With rev-vdW-DF2, we obtain for ordered Sn0.25Ge0.75Se in Pm, no. 6 (-1.5% biaxial strain in the (001) plane) (remark: doubtful: the gap is so narrow that the bands may be inverted) a directional harmonic mean hole mass ⟨1/m_h*⟩⁻¹ of 0.307 m_0.